First-principles data

r2SCAN+U run on SrMoxFe1−xO3 (x = 0.5) [No. 221], random solid solution finished: mean nearest neighbour distances (Mo–O) = 1.96 Å, mean nearest neighbour distances (Fe–O) = 2.02 Å
r2SCAN+rVV10 run on ZrxW1−xS2 (x = 0.619) [No. 164], random solid solution finished: mean nearest neighbour distances (Zr–S) = 2.56 Å, mean nearest neighbour distances (W–S) = 2.46 Å
r²SCAN run on Sc0.75In0.25NbO4 [P2/c], random alloy finished: mean nearest neighbour distances (Sc–O) = 2.12 Å, mean nearest neighbour distances (In–O) = 2.16 Å
r2SCAN+rVV10 run on Hg0.257Cd0.743Te [F-43m], random alloy finished: mean nearest neighbour distances (Hg–Te) = 2.83 Å, mean nearest neighbour distances (Cd–Te) = 2.82 Å
r2SCAN+U run on NixZn1−xO (x = 0.625) [No. 225], random solid solution finished: mean nearest neighbour distances (Ni–O) = 2.10 Å, mean nearest neighbour distances (Zn–O) = 2.12 Å
r2SCAN+U run on (FexIn1−x)2O3 (x = 0.75) [No. 167], random solid solution finished: mean nearest neighbour distances (Fe–O) = 2.05 Å, mean nearest neighbour distances (In–O) = 2.16 Å
r2SCAN+U run on CoxZn1−xPtF6 (x = 0.5) [No. 148], random solid solution finished: mean nearest neighbour distances (Co–F) = 2.02 Å, mean nearest neighbour distances (Zn–F) = 2.02 Å
r²SCAN run on NbxHf1−xB2 (x = 0.75) [No. 191], random solid solution finished: mean nearest neighbour distances (Nb–B) = 2.46 Å, mean nearest neighbour distances (Hf–B) = 2.46 Å
r²SCAN run on (GaxAl1−x)2O3 (x = 0.104) [No. 167], random solid solution finished: mean nearest neighbour distances (Ga–O) = 1.97 Å, mean nearest neighbour distances (Al–O) = 1.92 Å
r²SCAN run on Cr1−xMox (x = 0.75) [No. 229], random solid solution finished: mean nearest neighbour distances (Cr–Cr) = 2.67 Å, mean nearest neighbour distances (Cr–Mo) = 2.69 Å, mean nearest neighbour distances (Mo–Mo) = 2.69 Å
r²SCAN run on Cu3Sb0.875As0.125S4 [I-42m], random alloy (remark: The semilocal gap was 0.15 eV narrower at other k-points than at the end members' valleys, so the gap is too wide by about that) finished: mean nearest neighbour distances (Sb–S) = 2.44 Å, mean nearest neighbour distances (As–S) = 2.29 Å
r2SCAN+U run on Sr2V0.75Mn0.25O4 [No. 139], random solid solution finished: mean nearest neighbour distances (V–O) = 1.92 Å, mean nearest neighbour distances (Mn–O) = 1.98 Å